WC predicts that a neutral magnesium-site vacancy in cubic Mg₄AlNbO₈ in No. 216 (supercell of 56 atoms) has a net μ_spin per cell of 2 Bohr magnetons and a maximum atom-resolved spin moment of 0.493 Bohr magnetons.

DFT-r2SCAN gives N substituting for O in CaRh3O4 in Pm-3n (1 in 16) a substitution energy of 2.19 eV.

DFT-r2SCAN gives the (010) surface plane of double perovskite Sr₂YSbO₆ (11.7 Å thick film) a VBM depth below vacuum of 5.86 eV.

DFT-HSE06 gives a selenium-on-sulfur substitution in tetragonal Ag₂HgGeS₄ in No. 121 (1 in every 16 substituted) a calculated largest E_g near the Fermi energy of 1.140 eV and a calculated electronic gap between occupied and empty levels of 1.140 eV.

DFT-HSE06 predicts that monoclinic ordered Mg₀.₅Cd₀.₂₅Zn₀.₂₅Te in No. 8 (remark: doubtful: it includes the strain energy of another functional's geometry) has an excess enthalpy over a mechanical mixture of Cm Cd₃ZnTe₄ and Cm Mg₃ZnTe₄ of 1.007 meV atom⁻¹.

DFT-PBEsol gives the (010) surface of CaPdNiAl5 in Imm2 (10.9 Å film) a specific surface energy of 1.45 J/m^2.

DFT-PBEsol gives a neutral magnesium-site vacancy (site 2 of 5) in hexagonal Mg₁₅Mn in No. 187 (supercell of 48 atoms) an average outward movement of the atoms coordinating the defect site of -0.039 Å and a largest atomic shift in the host crystal of 0.059 Å.

r²SCAN+SOC predicts that the (100) surface of TaPt4 in I4/m (12.5 Å film) has a WF of 5.10 eV.

DFT-HSE06 predicts that orthorhombic NaLi₂AsO₄ in No. 31 has a calculated largest E_g near the Fermi energy of 6.154 eV and a calculated electronic gap between occupied and empty levels of 6.154 eV.

DFT-r2SCAN predicts that a neutral potassium-site vacancy (site 2 of 3) in monoclinic ordered Cs₀.₅K₁.₅AuSb in No. 6 (supercell of 32 atoms) has an average outward movement of the atoms coordinating the defect site of -0.033 Å and a largest atomic shift in the host crystal of 0.629 Å.

DFT-HSE06 gives a neutral platinum-on-titanium antisite defect (site 2 of 2) in rhombohedral Ti₃PtSe₆ in No. 148 (30 atoms per supercell, pure elements as reference) (remark: doubtful: it includes the strain energy of another functional's geometry) an E_form of 3.20 eV.

DFT-PBEsol gives cubic SrLaAgIn in No. 216 a frequency of the lowest Γ-point optical mode (negative values denote imaginary frequencies) of 56.72 1/cm.

optB88-vdW gives a sulfur-on-oxygen substitution (next to 1 Fe) in orthorhombic K₂NaFeO₃ in No. 67 (1 in every 12 substituted) (remark: doubtful: it includes the strain energy of another functional's geometry) a substitution energy of 1.44 eV.

DFT-HSE06 predicts that a neutral tin-on-sulfur antisite defect in cubic Pd₃Sn₂S₂ in No. 199 (supercell of 28 atoms) has a near-Fermi-level density of states (DOS, window half-width ≈ 0.4 eV) of 0.272 states/eV per atom.

DFT-r2SCAN gives a neutral mercury-on-cesium antisite defect in rhombohedral Cs₂SnHgBr₆ in No. 148 (30 atoms per supercell, pure elements as reference) (remark: doubtful: it includes the strain energy of another functional's geometry) an E_form of 4.20 eV.

DFT-r2SCAN gives the (100) surface plane of tetragonal Ti₄Co in No. 87 (7.0 Å thick film) a mean nearest-neighbor separation of 2.481 Å, an extent of the slab's atomic coordinates along the surface normal of 6.145 Å and a minimum nearest-neighbour distance of 2.401 Å.